{"formula": "(101̄0)-oriented Ir₂Ti₃Zn₃ surface", "sg": "P6̄2m, hexagonal", "case": "6.0 Å film", "xc": "r2SCAN", "density of states within about 0.2 eV of the Fermi level [states/eV per atom]": 0.727}
{"formula": "GaInN₂", "case": "film, in (100) orientation,, about 8 Å thick ({11-20} on the underlying hexagonal axes), with Y for the outermost In", "xc": "r2SCAN", "electron affinity [eV]": 2.59}
{"formula": "Al₂Ga₃In₃P₈", "sg": "Pm, monoclinic", "case": "neutral phosphorus vacancy defect (site 5 of 8), 32-atom cell", "xc": "HSE06", "theoretical widest gap near the Fermi level [eV]": 0.578, "theoretical gap between filled and empty levels [eV]": 0.000}
{"formula": "(110)-oriented AlAu₂Ti surface", "sg": "Fm3̄m, cubic", "case": "9.0 Å film", "xc": "HSE06", "work function [eV]": 4.64}
{"formula": "(010)-oriented Ag₂RaS₄Sn surface", "sg": "I222, orthorhombic", "case": "3.6 Å film", "xc": "HSE06", "theoretical smallest direct gap [eV]": 3.041}
{"formula": "(100)-oriented Cu₂O₂S₂Sr₂Zn surface", "sg": "I4/mmm, tetragonal", "case": "4.0 Å film", "xc": "r²SCAN+D3(BJ)-ATM", "ionization potential [eV]": 1.97}
{"formula": "B₃LaO₆", "sg": "C2/c, monoclinic", "case": "oxygen-site sulfur (site 1 of 3), 1 in 36", "xc": "DD-r²SCANH", "theoretical widest gap near the Fermi level [eV]": 7.506, "theoretical gap between filled and empty levels [eV]": 7.506}
{"formula": "(112̄0)-oriented F₆GaLiTl₂ surface", "sg": "P3̄m1, trigonal", "case": "8.8 Å film", "xc": "HSEsol", "electron affinity [eV]": 2.15}
{"formula": "(010)-oriented MgS₄Zn₃ surface", "sg": "Cm, monoclinic", "case": "7.7 Å film", "xc": "HSE06", "ionization potential [eV]": 6.96}
{"formula": "anti-ReO3-type NNa₃", "case": "nitrogen-site oxygen, 1 in 8", "xc": "rMS-RPBEl", "density of states within about 0.4 eV of the Fermi level [states/eV per atom]": 0.233}
{"formula": "Al₂AsP", "sg": "P3m1, trigonal", "xc": "HSE06", "theoretical widest gap near the Fermi level [eV]": 2.361, "theoretical gap between filled and empty levels [eV]": 2.361}
{"formula": "(010)-oriented C₅MoTa₂Zr₂ surface", "sg": "Imm2, orthorhombic", "case": "9.0 Å film", "xc": "HISS", "theoretical band gap [eV]": 0.00}
{"formula": "CdZn2Se2Te", "sg": "P3m1", "case": "(11-20) surface, 8.4 Å film", "xc": "HSE06", "theoretical band gap [eV]": 2.48}
{"formula": "Ag₂GeHgSSe₃", "sg": "Cm, monoclinic", "case": "germanium-site tin, 1 in 4", "xc": "r²SCAN+rVV10+SOC", "remark": "doubtful: it includes the strain energy of another functional's geometry", "substitution energy [eV]": -0.23}
{"formula": "In₃O₂Y₆", "sg": "I4/mmm, tetragonal", "xc": "r²SCAN+rVV10", "energy of formation [eV per atom]": -1.53}
{"formula": "Ga₂MgRh₄Zn", "sg": "P4/mmm, tetragonal", "case": "zinc-site mercury, 1 in 4", "xc": "HSE06", "density of states within about 0.4 eV of the Fermi level [states/eV per atom]": 0.239}